Task: estimate the PET-OMat-S (machine-learned potential) result for a neutral Sn-on-Te antisite in PbSnTe2 (space group R-3m) (28-atom cell, from the pure elements).
Answer: defect formation energy 1.53 eV

Task: estimate the DFT-PBE result for the (0001) surface of C40 TaSi2 (space group P6422) (11.0 Å film).
Answer: surface energy 2.36 J/m2

Q: What does DFT-PBE give for InScSi₂O₇ (space group C2)?
A: The volume is 12.1 Å³/atom.

Q: What does PW91 give for the (11-20) surface of In2PAs (space group R3m) (6.4 Å film) (remark: doubtful: it includes the strain energy of another functional's geometry)?
A: The surface energy is 0.55 J/m2.